r2SCAN+U shifted to the HSE06 gap gives Rb2Co(H2P2O7)2·2H2O (P-1) a n(0) of 1.53, an ε∞ of 2.34, a refractive index at a wavelength of 589 nm of 1.54, a long-wavelength birefringence of 0.044, a 589 nm birefringence of 0.045 and a V-number of 81. r2SCAN shifted to the HSE06 gap gives BiMg2AlO6 (R3) a n(0) of 2.02, an ε∞ of 4.09, a refractive index at a wavelength of 589 nm of 2.11, a long-wavelength birefringence of 0.012, a 589 nm birefringence of 0.003 and a V-number of 14. r2SCAN+rVV10 shifted to the HSE06 gap predicts that C8H16Cl5NbO2 (P-1) has a n(0) of 1.81, an ε∞ of 3.29, a refractive index at a wavelength of 589 nm of 1.88, a long-wavelength birefringence of 0.144, a 589 nm birefringence of 0.177 and a V-number of 16. r2SCAN+U shifted to the HSE06 gap predicts that AlMoF6 (Fm-3m) has a n(0) of 1.45, an ε∞ of 2.11, a refractive index at a wavelength of 589 nm of 1.46, a V-number of 70, a direct optical absorption onset E_onset at 1 μm⁻¹ of 5.22 eV and a calculated excess of the optical onset over the energy gap of 0.71 eV. r2SCAN+rVV10 shifted to the HSE06 gap predicts that zero-dimensional perovskite tetracesium lead hexabromide (R-3c) has a n(0) of 1.79, an ε∞ of 3.22, a refractive index at a wavelength of 589 nm of 1.84, a long-wavelength birefringence of 0.010, a 589 nm birefringence of 0.010 and a V-number of 23. r2SCAN+rVV10 shifted to the HSE06 gap gives Cs2ZnSnCl6 (Fm-3m) a n(0) of 1.97, an ε∞ of 3.86, a refractive index at a wavelength of 589 nm of 2.06, a V-number of 12, a direct optical absorption onset E_onset at 1 μm⁻¹ of 3.49 eV and a calculated excess of the optical onset over the energy gap of 0.82 eV. r2SCAN+rVV10 shifted to the HSE06 gap gives CaB2Se6 (Cmce) a n(0) of 2.49, an ε∞ of 6.20, a refractive index at a wavelength of 589 nm of 2.69, a long-wavelength birefringence of 0.274, a 589 nm birefringence of 0.345 and a direct optical absorption onset E_onset at 1 μm⁻¹ of 2.63 eV. r2SCAN+rVV10 shifted to the HSE06 gap predicts that Sr8As3PBr4 (R-3m) has a n(0) of 2.30, an ε∞ of 5.29, a refractive index at a wavelength of 589 nm of 2.63, a long-wavelength birefringence of 0.023, a 589 nm birefringence of 0.158 and a direct optical absorption onset E_onset at 1 μm⁻¹ of 2.24 eV. r2SCAN shifted to the HSE06 gap predicts that DyPS4 (I41/acd) has a n(0) of 2.36, an ε∞ of 5.58, a refractive index at a wavelength of 589 nm of 2.47, a long-wavelength birefringence of 0.050, a 589 nm birefringence of 0.057 and a V-number of 17. r2SCAN+rVV10 shifted to the HSE06 gap gives RbAgHCl3 (C2/m) a n(0) of 1.71, an ε∞ of 2.94, a refractive index at a wavelength of 589 nm of 1.74, a long-wavelength birefringence of 0.064, a 589 nm birefringence of 0.070 and a V-number of 33. r2SCAN+U shifted to the HSE06 gap gives Mn2HfSnO6 (R3) a n(0) of 1.99, an ε∞ of 3.98, a refractive index at a wavelength of 589 nm of 2.03, a long-wavelength birefringence of 0.037, a 589 nm birefringence of 0.041 and a V-number of 35. r2SCAN shifted to the HSE06 gap predicts that Al11O15N (P1) has a n(0) of 1.72, an ε∞ of 2.94, a refractive index at a wavelength of 589 nm of 1.73, a long-wavelength birefringence of 0.013, a 589 nm birefringence of 0.013 and a V-number of 76.